DFT results

trigonal HfSnS2Se2 (P-3m1), Bi on the Sn site (BiSn), 1 in 4 / HSE06+D3(BJ) (remark: doubtful: it includes the strain energy of another functional's geometry) / substitution energy 1.6 eV
(100)-oriented monoclinic Sr2InSn surface (P21/m), 18.7 Å film / OFR2 / WF 3.0 eV
TaS2, sheet / r²SCAN / a 3.339 Å / distance between the outermost atomic planes 3.100 Å
tetragonal La2RhNiB2N2 (P-4m2), Al on the B site (AlB), 25% Al / GGA-PBEsol / density of electronic states g(E) within roughly 0.4 eV on either side of the Fermi level 0.337 states/eV per atom
tetragonal MgHf4In5 (P4/mmm), neutral In-on-Mg antisite defect (InMg), 40-atom cell, from the pure elements / GGA-PBEsol / E_f 0.5 eV
cubic Li4HF3 (Pm-3m), O on the F site (OF), 1 in 12 / LDA / net μ_spin per cell 1 μB / maximum site-projected spin moment 0.433 μB
rock-salt MgSe (Fm-3m) / MS1 / strong-absorption onset (α = 10 μm⁻¹) 4.192 eV / reflectivity at 589 nm 19.31 % / RI at 589 nm 2.568 / absorption index k at 589 nm 0.000 / RI at 193 nm 2.075 / absorption index k at 193 nm 2.318; vs experiment: refractive index = 2.44 (rock salt, at 589 nm)
rhombohedral NaUO4 (R-3m), neutral O monovacancy (VO) (4-fold site), 24-atom cell, from the pure elements / SevenNet-0 (machine-learned potential) / E_f -0.8 eV
Pt2Te (P63/mmc) / HSE06 / density of electronic states g(E) within roughly 0.4 eV on either side of the Fermi level 0.372 states/eV per atom
cubic Yb4Rh7Sb6 (Im-3m), Co on the Rh site (CoRh) (6-fold site), 1 in 14 / r²SCAN (remark: doubtful) / density of electronic states g(E) within roughly 0.4 eV on either side of the Fermi level 1.806 states/eV per atom / spin polarization P close to the Fermi level -50.16 % / net μ_spin per cell 4.079 μB
tetragonal La2Ag3InAl4 (P-4m2), neutral Ag-on-La antisite defect (AgLa), 30-atom cell / GGA-PBEsol / density of electronic states g(E) within roughly 0.4 eV on either side of the Fermi level 0.434 states/eV per atom
PdN2O6, 2D slab / vdW-DF3-opt2 (remark: doubtful: it relaxed to a cell whose proportions differ from the given one's by over 8%) / CBM depth below vacuum 5.6 eV
monoclinic Ge2ZrF8 (C2/m), 2D slab, 3 layers / vdW-DF2 / hole effective mass (harmonic mean over directions) 1.691 mₑ
Al5NP4 (I-4), neutral P-on-Al antisite (next to 4 P), 30-atom cell / r²SCAN (remark: doubtful) / net μ_spin per cell 0.104 μB / maximum site-projected spin moment 0.011 μB
Ca2YAgSe4 (P2/m) / GGA-PBEsol / a 7.067 Å / lattice constant b 4.112 Å / unit cell dimension c 7.072 Å
trigonal GaAlAs2 (P-3m1) / LDA / density of electronic states g(E) within roughly 0.2 eV on either side of the Fermi level 0.382 states/eV per atom / average band velocity magnitude at EF 7.130 10⁵ m/s
orthorhombic Ba2WO5 (Pnma), Au on the W site (AuW), 1 in 4 / BEEF-vdW / net μ_spin per cell 1.002 μB / maximum site-projected spin moment 0.149 μB
monoclinic ZnGePAs (Cc) / PET-MAD-S 1.6 (machine-learned potential) / formation energy from the elements -0.3 eV atom⁻¹
(010)-oriented monoclinic TlNi3O6 surface (C2/m), 4.2 Å film / r2SCAN+rVV10 / WF 6.0 eV
monoclinic Bi2YInO6 (Pc) / HSE06 / strong-absorption onset (α = 10 μm⁻¹) 4.465 eV / reflectivity at 589 nm 15.22 % / RI at 589 nm 2.279 / absorption index k at 589 nm 0.000 / RI at 193 nm 2.420 / absorption index k at 193 nm 1.424
(11-20)-oriented trigonal CdZn3Se3Te surface (P3m1), 10.3 Å film / HISS / theoretical smallest direct gap 2.507 eV
orthorhombic Tl2O2ClBr (Pmm2), Se on the Br site (SeBr), 1 in 4 / r2SCAN+D4 / substitution energy 2.0 eV
YRh2NiB (P2/m) / r²SCAN / a 3.973 Å / lattice constant b 4.180 Å / unit cell dimension c 4.179 Å
Ti2NbGe6 (C222), (001) surface, 6.7 Å film / GGA-PBEsol / density of electronic states g(E) within roughly 0.2 eV on either side of the Fermi level 1.060 states/eV per atom
trigonal Mg3Y3PtGa2 (P31m), neutral Y monovacancy (VY), 27-atom cell / LDA / density of electronic states g(E) within roughly 0.4 eV on either side of the Fermi level 0.778 states/eV per atom
monoclinic Ag2HgBr2I2 (P2) / GGA-PBEsol / a 6.192 Å / lattice constant b 6.066 Å / unit cell dimension c 6.281 Å
(110)-oriented tetragonal HfPdCu surface (I4mm), 14.3 Å film / r2SCAN+SOC (remark: doubtful) / density of electronic states g(E) within roughly 0.2 eV on either side of the Fermi level 0.424 states/eV per atom
triclinic MgMo3S4 (P-1) / r²SCAN / a 6.570 Å / lattice constant b 6.626 Å / unit cell dimension c 6.690 Å
Cs4Au4I7Br5 (Cmm2) / WC (remark: doubtful: it includes the strain energy of another functional's geometry) / CsAuBr3–CsAuI3 mixing energy (I4/mmm endmembers as reference) -0.921 meV/atom
rhombohedral InAl4P3Sb2 (R3m), Sn on the In site (SnIn), 1 in 4 / GGA-PBEsol / substitution energy 1.0 eV
orthorhombic Ti2TaMoCo8 (Pmm2), Mg on the Ti site (MgTi) (next to 12 Co, 2 Ta and 2 Ti), 1 in 4 / r2SCAN+rVV10 (remark: doubtful) / density of electronic states g(E) within roughly 0.4 eV on either side of the Fermi level 0.974 states/eV per atom / spin polarization P close to the Fermi level -27.03 % / net μ_spin per cell 24.06 μB / maximum site-projected spin moment 1.649 μB
(100)-oriented orthorhombic SrO3 surface (Aea2), 14.7 Å film / r2SCAN+D3(BJ) / specific surface energy 0.7 J/m2